Computed values

PBEsol+DMFT run on Fe₅Ni₂Pd₂Pt [P4mm, tetragonal] finished: largest lasting moment of a d shell in the paramagnet = 2.645 μB, largest instantaneous moment of a d shell = 2.830 μB